CCSD(T)//ωB97X-D3(BJ) run on dissociative electron attachment to gas-phase MoCl(CO)2 yielding Cl⁻ and Mo(CO)2 (remark: not checked against measurements; a ground state's spin is unsure) finished: thermodynamic energy threshold E_thr at 0 K = 0.78 eV
CCSD(T)//ωB97X-D3(BJ) run on the gas-phase dissociative ionization e⁻ + NH2Cl → NHCl + H⁺ + 2 e⁻ (remark: not checked against measurements) finished: thermodynamic energy threshold E_thr at 0 K = 17.48 eV
B2GP-PLYP-D3(BJ)//ωB97X-D3(BJ) run on gas-phase dissociative ionization e⁻ + SiF3(dmp) → SiF3⁺ + dmp + 2 e⁻, dmp: 3-dimethylaminopropyl (remark: not checked against measurements) finished: thermodynamic energy threshold E_thr at 0 K = 13.42 eV
r²SCAN-D4//ωB97X-D3(BJ) run on dissociative ionization of gaseous Be(OH) by electron impact yielding Be⁺ + OH + 2 e⁻ (remark: not checked against measurements) finished: thermodynamic energy threshold E_thr at 0 K = 13.61 eV
ωB97M-V//ωB97X-D3(BJ) run on V(SiH3)2⁻ + SiH3 channel of dissociative attachment to V(SiH3)3 in the gas phase (remark: not checked against measurements) finished: thermodynamic energy threshold E_thr at 0 K = -0.40 eV
CCSD(T)//ωB97X-D3(BJ) run on RhO⁻ + OH channel of dissociative attachment to RhO(OH) in the gas phase (remark: not checked against measurements; some of this molecule's thresholds have a large triples correction; spin-contaminated) finished: thermodynamic energy threshold E_thr at 0 K = 1.68 eV
r²SCAN-D4//ωB97X-D3(BJ) run on dissociative electron attachment to gas-phase HfCl3(NSi2H6) yielding Cl⁻ and HfCl2(NSi2H6) (remark: not checked against measurements) finished: thermodynamic energy threshold E_thr at 0 K = 1.71 eV
CCSD(T)//ωB97X-D3(BJ) run on gas-phase EI fragmentation ZrF2Cl + e⁻ → [ZrFCl]⁺ + F + 2e⁻ (remark: not checked against measurements) finished: thermodynamic energy threshold E_thr at 0 K = 14.18 eV
r²SCAN-D4//ωB97X-D3(BJ) run on the gas-phase ion-pair formation e⁻ + CuO2 → CuO⁺ + O⁻ + e⁻ (remark: not checked against measurements; the double hybrid and the other functionals disagree; a ground state's spin is unsure) finished: thermodynamic energy threshold E_thr at 0 K = 11.19 eV
CCSD(T)//ωB97X-D3(BJ) run on dissociative ionization of gaseous Ge(OH) by electron impact yielding Ge⁺ + OH + 2 e⁻ (remark: not checked against measurements) finished: thermodynamic energy threshold E_thr at 0 K = 12.00 eV
B2GP-PLYP-D3(BJ)//ωB97X-D3(BJ) run on the gas-phase dissociative ionization e⁻ + TiCl2(NH2) → TiCl(NH2) + Cl⁺ + 2 e⁻ (remark: not checked against measurements) finished: thermodynamic energy threshold E_thr at 0 K = 17.74 eV
CCSD(T)//ωB97X-D3(BJ) run on the gas-phase ion-pair formation e⁻ + BBrI → BI⁺ + Br⁻ + e⁻ (remark: not checked against measurements) finished: thermodynamic energy threshold E_thr at 0 K = 8.78 eV
PBE0-D3(BJ)//ωB97X-D3(BJ) run on WCl2⁻ + OH channel of dissociative attachment to WCl2(OH) in the gas phase (remark: not checked against measurements; a ground state's spin is unsure) finished: thermodynamic energy threshold E_thr at 0 K = 2.98 eV
r²SCAN-D4//ωB97X-D3(BJ) run on the gas-phase dissociative ionization e⁻ + NH2OH → NH2⁺ + OH + 2 e⁻, parent molecule: hydroxylamine finished: thermodynamic energy threshold E_thr at 0 K = 13.52 eV
ωB97M-V//ωB97X-D3(BJ) run on the gas-phase dissociative electron attachment e⁻ + Me2SO → CH3SO + CH3⁻, parent molecule: dimethyl sulfoxide (remark: not checked against measurements) finished: thermodynamic energy threshold E_thr at 0 K = 2.18 eV
r²SCAN-D4//ωB97X-D3(BJ) run on the gas-phase dissociative ionization e⁻ + Ta(O)H(OiPr)2 → TaO(OiPr)2 + H⁺ + 2 e⁻ (remark: not checked against measurements) finished: thermodynamic energy threshold E_thr at 0 K = 17.02 eV